Simulation summary

InNiF6 (P-1, #2); r²SCAN+U; mean phonon frequency (Ni) 328 cm-1; mean phonon frequency (In) 174 cm-1; mean phonon frequency (F) 308 cm-1
full-Heusler SnNi2Sc; DFT-r2SCAN; mean phonon frequency (Sc) 227 cm-1; mean phonon frequency (Ni) 127 cm-1; mean phonon frequency (Sn) 139 cm-1